Simulation summary

1. a-Ga-Zn-O (cation ratio Ga:Zn = 5:1), O atom (bonded to 2 Ga and 1 Zn at 1.84 to 2.11 Å), no defects, quench #2: r2SCAN meta-GGA (remark: such values missed their lab check; a learned potential made the glass) C_Q(¹⁷O) 5.04 MHz, quadrupolar asymmetry 0.48